Simulation summary

gas-phase oxidative addition Ru(cod)(CO)2 + H2O → RuH(cod)(OH)(CO)2, cod: 1,5-cyclooctadiene | PBE0-D3(BJ)//ωB97X-D3(BJ) (remark: the same calculation in ωB97M-V missed its lab check on activation energies) | activation enthalpy at 298 K relative to the separated reactants on the singlet surface 81.9 kJ mol⁻¹
Si on Hf's site near the interface of HfO2 on Si(001), 2.9 Å into the amorphous HfO2 from interface 2, the lower (001) face of Si against HfO2, at a site bonded to 6 O | HISS (remark: one site in one model; shallow levels aren't counted; includes a wider rearrangement of the stack) | single stable charge state over the full range of EF in the Si gap 0.00 e
amorphous indium gallium zinc oxide with an atomic ratio of In:Ga:Zn = 3:2:1, O atom (bonded to 3 In; 2.89 Å from the defect) at an O vacancy with two H 2.1 and 4.1 Å away (charge +2; as one H on metal and a hydroxyl; the missing O was bonded to 1 In and 2 Ga; the metals nearest to the vacant site are Ga at 2.4 Å, In at 2.5 Å, Ga at 2.6 Å, In at 3.2 Å and In at 3.3 Å) | DFT (r2SCAN) (remark: such values missed their lab check; a learned potential made the glass) | ¹⁷O QCC (C_Q) 4.65 MHz | quadrupolar asymmetry parameter ηQ 0.60
cubic Y2O3 (Ia-3), interstitial Mn | DFT (r2SCAN) (remark: may be far off, from a poor partition) | Bader charge of the Mn atom in charge state +4 1.85 e | Bader charge of the Mn atom in charge state +3 1.62 e | Bader charge of the Mn atom in charge state +2 1.30 e | Bader charge of the Mn atom in charge state +1 0.74 e | Bader charge of the Mn atom in charge state 0 0.29 e | Bader charge of the Mn atom in charge state -1 -0.12 e
gaseous GaH(OtBu), name: (tert-butoxo)hydridogallium | G0W0@ωB97X-D3(BJ)//ωB97X-D3(BJ) (remark: not checked against measurements) | binding energy of occupied level 19 counted down from the HOMO, degenerate levels counted once 26.1 eV | binding energy of occupied level 20 counted down from the HOMO, degenerate levels counted once 26.3 eV | binding energy of occupied level 21 counted down from the HOMO, degenerate levels counted once 30.1 eV
NH3* → NH2* + H* on acac-precovered Mo(321) (1.8 acac/nm²), 1.67 nm² cell, acac: acetylacetonate | rev-vdW-DF2 (remark: this method missed its lab check on clean surfaces' barriers; the layer has a lower arrangement that the search missed; the clean surface's cell may differ in width) | ΔETS relative to the clean surface (gas-phase reference for both) 0.04 eV
ScAl (Pm-3m), free-standing 1.32 nm diameter [100] nanowire, 24 atoms per repeat, as Al12Sc12 | PBEsol on rescaled r2SCAN geometries (remark: not checked against measurements) | excess energy with respect to bulk at 0 K 0.584 eV atom⁻¹ | energy relative to bulk, normalised to the nominal surface area (T = 0 K) 1.63 J/m2
rhombohedral lanthanum aluminate, point defect Pd_{La} | DFT (r2SCAN) | shortest Pd–O separation, defect charge -2 2.34 Å | off-centre displacement of the Pd atom at charge -2 0.37 Å | shortest Pd–O separation, defect charge -3 2.65 Å | off-centre displacement of the Pd atom at charge -3 0.05 Å